DFT results

[GGA-PBEsol] cubic AsIn (F-43m), under equibiaxial tensile strain in the (110) plane, relaxed along the normal: average biaxial true stress at 0.8% equibiaxial strain = 0.84 GPa, average biaxial true stress at 2% equibiaxial strain = 2.06 GPa, average biaxial true stress at 4% equibiaxial strain = 3.95 GPa, average biaxial true stress at 6% equibiaxial strain = 5.55 GPa, average biaxial true stress at 8% equibiaxial strain = 6.84 GPa, average biaxial true stress at 10% equibiaxial strain = 7.88 GPa